Task: estimate the r²SCAN result for Cs2VW5O18 (Cmmm).
Answer: maximum site-projected spin moment 0.750 Bohr magnetons

Task: estimate the PBEsol result for PtSTe (Cm) (+1.5% uniaxial strain along [010]).
Answer: density of states within about 0.4 eV of the Fermi energy 0.302 states/eV per atom, energy relative to the unstrained structure 1.746 meV per atom and applied uniaxial stress (σ > 0 for tension) 1.689 GPa